DFT results

Within SevenNet-l3i5 (machine-learned potential), Hf3Pt (No. 223) (on the lattice of Ti3Pt) is found to have a shear modulus (Hill average) of 76.32 GPa, a Young's modulus (Hill average) of 215.4 GPa, an elastic constant C11 of 558.4 GPa, an elastic constant C12 of 325.9 GPa, an elastic constant C44 of 57.22 GPa and a Poisson's ratio (Hill average) of 0.411.
Within HSE12, Sr2In (No. 189) is found to have a shear modulus (Hill average) of 14.38 GPa, a Young's modulus (Hill average) of 35.45 GPa, an elastic constant C11 of 42.73 GPa, an elastic constant C12 of 14.73 GPa, an elastic constant C13 of 14.49 GPa and an elastic constant C33 of 29.32 GPa.
Within PET-OMat-S (machine-learned potential), LaC2 (C2/m) is found to have a shear modulus (Hill average) of 35.58 GPa, a Young's modulus (Hill average) of 91.67 GPa, a Poisson's ratio (Hill average) of 0.288, a longitudinal speed of sound in a polycrystal of 4.546 km/s, a transverse speed of sound in a polycrystal of 2.479 km/s and an elastic Debye temperature of 329.6 K.
Within MACE-MPA-0+D3(BJ) (machine-learned potential), ordered AlP0.875As0.125 (No. 42) is found to have a shear modulus (Hill average) of 43.09 GPa, a Young's modulus (Hill average) of 113.2 GPa, a Poisson's ratio (Hill average) of 0.314, a Vickers hardness (empirical estimate) of 6.506 GPa, a longitudinal speed of sound in a polycrystal of 7.851 km/s and a transverse speed of sound in a polycrystal of 4.087 km/s.
Mg4ZrTiFe2Rh8 (No. 139) was studied in PET-OMat-S (machine-learned potential), where its shear modulus (Hill average) equals 68.93 GPa, its Young's modulus (Hill average) equals 179.9 GPa, its elastic constant C11 equals 227.0 GPa, its elastic constant C12 equals 116.0 GPa, its elastic constant C13 equals 116.5 GPa and its elastic constant C33 equals 229.1 GPa.
TlVF6 (No. 148) (on the lattice of TlCrF6) was studied in r²SCAN (remark: doubtful), where its shear modulus (Hill average) equals 17.66 GPa, its Young's modulus (Hill average) equals 47.73 GPa, its elastic constant C11 equals 96.00 GPa, its elastic constant C12 equals 42.46 GPa and its elastic constant C13 equals 32.05 GPa.
Within PET-OMat-S (machine-learned potential), BeGa2SiN4 (No. 121) is found to have a shear modulus (Hill average) of 132.0 GPa, a Young's modulus (Hill average) of 321.2 GPa, an elastic constant C11 of 300.9 GPa, an elastic constant C12 of 125.3 GPa, an elastic constant C13 of 133.3 GPa and an elastic constant C33 of 317.5 GPa.
Within PET-OMAD-S (machine-learned potential), Li2TlGaSe4 (No. 39) is found to have a shear modulus (Hill average) of 13.71 GPa, a Young's modulus (Hill average) of 35.95 GPa, a highest zone-centre vibration of the computed cell of 401.3 cm⁻¹, an energy relative to the I-4 order of 26.47 meV/atom, a Poisson's ratio (Hill average) of 0.311 and a longitudinal speed of sound in a polycrystal of 3.158 km/s.